Computed values

We ran HSE06 on Rb2NbO3F (space group No. 107) (remark: doubtful) and found that its electron effective mass is 0.45 electron masses. We ran GGA-PBEsol on Gd4PtHg2Ga (space group Pmmm) (-0.75% uniaxial strain along [010]) (remark: without LO-TO splitting) and found that its highest zone-center phonon is 148 cm⁻¹. When Cs2LiYI6 (space group No. 225) (-1% uniaxial strain along [110]) is calculated with HSE06, the density is 4.307 g/cm³, the mean distance to the nearest neighbour is 3.236 Å, the shortest distance from Y to its first shell of neighbours is 3.007 Å, the longest distance from Y to its first shell of neighbours is 3.012 Å and the mean transverse strain is 0.276 %. When Rh4AuPb3 (space group No. 123) is calculated with LDA, the density of states within about 0.2 eV of the Fermi level is 0.427 states/eV per atom. In experiments on unstrained HgSe (F-43m), the band gap is 0.0 eV (zero-gap material). When cinnabar-type HgSe (space group No. 154) (+1.2% shear strain between [11-20] and [1-100]) is calculated with evGW@r2SCAN, the computed smallest direct gap is 1.749 eV and the median energy of the optical transitions is 4.518 eV. When Li2CrF4 (space group No. 12) is calculated with r²SCAN, the volume is 10.8 Å³ per atom. We ran LDA on Ir12Co2Ni (space group No. 87) and found that its magnetic moment is 0.21 μB per atom. We ran HSE06 on MnPtP (space group P4/nmm) and found that its magnetic moment is 1.30 μB per atom. We ran rVV10 on C12H10Cl2ZnN2O4 (space group No. 2) (-1.5% uniaxial strain along [100]) (remark: doubtful: the cell isn't fully relaxed) and found that its volume is 10.3 Å³ per atom. We ran PET-OMat-S+D3(BJ) (machine-learned potential) on CaMnF6 (space group No. 149) and found that its shear modulus (Hill average) is 20.88 GPa, its Young's modulus (Hill average) is 54.10 GPa, its energy relative to the R-3 structure is 6.82 meV/atom, its Poisson's ratio (Hill average) is 0.296, its longitudinal speed of sound in a polycrystal is 4.809 km/s and its transverse speed of sound in a polycrystal is 2.590 km/s. When Co10CuPd (space group P-6m2) is calculated with GGA-PBEsol, the lattice constant a is 2.500 Å, the lattice constant c is 24.15 Å, the density is 9.649 g/cm³ and the mean distance to the nearest neighbour is 2.429 Å. When In3Te4 (space group No. 166) (+1.6% uniaxial strain along [1-100], other dimensions held) is calculated with HSE06+D3(BJ), the computed band gap is 0.00 eV. When MnNi5Ga6 (space group No. 71) (-2% biaxial strain in the (001) plane) is calculated with GGA-PBEsol (remark: not the ground state), the volume is 11.7 Å³ per atom. We ran AM05 on InGa3N3Sb (space group No. 8) (-1.2% biaxial strain in the (001) plane) and found that its volume is 18.8 Å³ per atom. When SnSi4Ge4C (space group No. 8) (+2.25% biaxial strain in the (100) plane, other dimensions held) is calculated with AM05, the computed band gap is 0.00 eV. When Ag3Zn (space group No. 221) is calculated with HSE06, the density of states within about 0.2 eV of the Fermi level is 0.224 states/eV per atom and the mean Fermi velocity is 15.08 10⁵ m/s.